First-principles data

Within r2SCAN, chalcopyrite CuGaSe2 is found to have a mean electron effective mass of 0.09 electron masses.
Within r2SCAN, Li2 O4 Zn3 in Pmm2, orthorhombic is found to have a mean electron effective mass of 0.33 electron masses.
Within r2SCAN, B1 Bi1 O3 in Cc, monoclinic is found to have a mean electron effective mass of 0.92 electron masses.
Within r2SCAN+rVV10, spinel CdSc2Se4 is found to have a mean electron effective mass of 0.26 electron masses.
Within r2SCAN+rVV10, K2 Mn1 Te2 in Ibam, orthorhombic is found to have a mean electron effective mass of 5.82 electron masses.